DFT results

CrZr4C2N3 in I4mm, #107 by PBEsol (remark: not the ground state) => density 6.961 g/cm^3, average nearest-neighbour interatomic distance 2.187 angstrom, unit cell dimension a 3.194 angstrom, lattice parameter c 22.59 angstrom, Zr-site bond length averaged over the 6 nearest neighbours 2.267 angstrom
Pb2CuAgBa in P4/nmm, #129 by r2SCAN => density 8.982 g/cm^3, average nearest-neighbour interatomic distance 2.944 angstrom, unit cell dimension a 4.901 angstrom, lattice parameter c 11.13 angstrom, average Pb-site bond length (first coordination sphere) 2.826 angstrom
CuSrSCl in P4/nmm, #129 by HSE06 => density 4.269 g/cm^3, average nearest-neighbour interatomic distance 2.681 angstrom, unit cell dimension a 4.396 angstrom, lattice parameter c 8.804 angstrom, Cl-site bond length averaged over the 4 nearest neighbours 2.886 angstrom
TeSe in Fm-3m by PBEsol => density 6.573 g/cm^3, average nearest-neighbour interatomic distance 2.966 angstrom, unit cell dimension a 5.932 angstrom, d_min(Te–any atom) 2.966 angstrom
C (carbon) in I4/mmm, #139 by r2SCAN+D3(BJ) => density 2.741 g/cm^3, average nearest-neighbour interatomic distance 1.483 angstrom, unit cell dimension a 1.794 angstrom, lattice parameter c 9.045 angstrom, average C-site bond length (first coordination sphere) 1.483 angstrom [lab value: C (lonsdaleite (hexagonal diamond), P63/mmc): density = 3.51 g/cm³ (calculated density)]
NiZr3 in Pm-3n, #223 by PBEsol => density 7.353 g/cm^3, average nearest-neighbour interatomic distance 2.736 angstrom, unit cell dimension a 5.315 angstrom, Zr-site bond length averaged over the 14 nearest neighbours 3.088 angstrom
SnMgSe2 in Pmc21 by HSE06 => density 3.848 g/cm^3, average nearest-neighbour interatomic distance 2.587 angstrom, unit cell dimension a 4.165 angstrom, cell parameter along the b axis 9.672 angstrom, lattice parameter c 6.447 angstrom, Sn-site bond length averaged over the 3 nearest neighbours 2.743 angstrom
Pt2CuAl4 in I4/mmm by r2SCAN => density 8.933 g/cm^3, average nearest-neighbour interatomic distance 2.660 angstrom, unit cell dimension a 2.836 angstrom, lattice parameter c 25.97 angstrom, Pt-site bond length averaged over the 13 nearest neighbours 2.761 angstrom
PdS2F6 in P-1, #2 by rev-vdW-DF2 => density 3.486 g/cm^3, average nearest-neighbour interatomic distance 1.746 angstrom, unit cell dimension a 4.192 angstrom, cell parameter along the b axis 4.628 angstrom, lattice parameter c 7.219 angstrom, average F-site bond length (first coordination sphere) 1.751 angstrom
Mg2Sc3AlO8 in R-3m by r2SCAN => density 3.534 g/cm^3, average nearest-neighbour interatomic distance 1.988 angstrom, unit cell dimension a 6.126 angstrom, lattice parameter c 14.68 angstrom, Mg-site bond length averaged over the 4 nearest neighbours 2.013 angstrom
HgMg2SSe2 in Cmc2_1, #36 by HSE06 => density 4.663 g/cm^3, average nearest-neighbour interatomic distance 2.509 angstrom, unit cell dimension a 12.57 angstrom, cell parameter along the b axis 7.270 angstrom, lattice parameter c 6.844 angstrom, Mg-site bond length averaged over the 4 nearest neighbours 2.541 angstrom
ZrFe2B4 in Immm by PBEsol => density 6.588 g/cm^3, average nearest-neighbour interatomic distance 1.936 angstrom, unit cell dimension a 3.027 angstrom, cell parameter along the b axis 3.248 angstrom, lattice parameter c 12.62 angstrom, Zr-site bond length averaged over the 12 nearest neighbours 2.463 angstrom
Ta3NbO5 in Cm by r2SCAN => density 11.19 g/cm^3, average nearest-neighbour interatomic distance 2.115 angstrom, unit cell dimension a 10.22 angstrom, cell parameter along the b axis 4.048 angstrom, lattice parameter c 6.790 angstrom, angle β between the conventional lattice vectors a and c 130.9 deg
L12 Fe3Al in Pm-3m by PBEsol => density 6.921 g/cm^3, average nearest-neighbour interatomic distance 2.546 angstrom, unit cell dimension a 3.600 angstrom, Fe-site bond length averaged over the 12 nearest neighbours 2.546 angstrom [lab value: Fe3Al (Fm-3m): density = 6.53 g/cm³]
YPdSi in P63/mmc by PBEsol => density 6.584 g/cm^3, average nearest-neighbour interatomic distance 2.656 angstrom, unit cell dimension a 4.265 angstrom, lattice parameter c 7.154 angstrom, Pd-site bond length averaged over the 3 nearest neighbours 2.462 angstrom
CuLaSTe in R-3m, #166 by PBEsol => density 6.059 g/cm^3, average nearest-neighbour interatomic distance 2.699 angstrom, unit cell dimension a 4.515 angstrom, lattice parameter c 33.73 angstrom, La-site bond length averaged over the 4 nearest neighbours 2.794 angstrom